First-principles data

* VMo2 in P21/m, (001) surface, 14.9 Å film: PBEsol surface formation energy 3.14 J/m²
* Ca2Y4HfTiP8 in C2/m, #12: GAM formation energy -0.76 eV atom⁻¹